Ti3VC2N2 in R3m; revPBE (remark: doubtful: it includes the strain energy of another functional's geometry); enthalpy of formation: -1.07 eV/atom
Ni3Sn-type MoRh3; GGA-PBE; enthalpy of formation: -0.26 eV/atom
MoFeB in P-62m; GGA-PBE (remark: doubtful: it includes the strain energy of another functional's geometry); enthalpy of formation: -0.38 eV/atom
ordered Sn0.5Ge0.5Se0.75Te0.25 in Pm, #6; PET-MAD-S 1.6 (machine-learned potential) (remark: doubtful: it includes the strain energy of another functional's geometry); enthalpy of formation: -0.24 eV/atom
PtPdSi2 in Pmn2_1, #31; GGA-PBE (remark: doubtful: it includes the strain energy of another functional's geometry); enthalpy of formation: -0.59 eV/atom
B20 NiSi in P213; DFT-LDA (remark: doubtful: it includes the strain energy of another functional's geometry); enthalpy of formation: -0.52 eV/atom [experiment: NiSi (Pnma): formation enthalpy = -86.1 kJ/mol (298 K)]
Nb3WTe6S2, nanosheet; GGA-PBEsol; enthalpy of formation: -0.52 eV/atom
α-stannous oxide in P4/nmm, #129; SevenNet-0 (machine-learned potential) (remark: doubtful: it includes the strain energy of another functional's geometry); enthalpy of formation: -1.31 eV/atom [experiment: formation enthalpy = -285.8 kJ/mol (romarchite)]
AuAsO3 in C2/c, #15; GGA-PBE (remark: doubtful); enthalpy of formation: -0.68 eV/atom
NbV2MoO6 in R3; PBE+D2 (remark: doubtful: it includes the strain energy of another functional's geometry); enthalpy of formation: -2.13 eV/atom
InAlB2Sb4 in Cm; PBE+D3(BJ) (remark: doubtful: it includes the strain energy of another functional's geometry); enthalpy of formation: 0.41 eV/atom
HfGeSi4N8 in Pm, #6; DFT-LDA (remark: doubtful: it includes the strain energy of another functional's geometry); enthalpy of formation: -1.16 eV/atom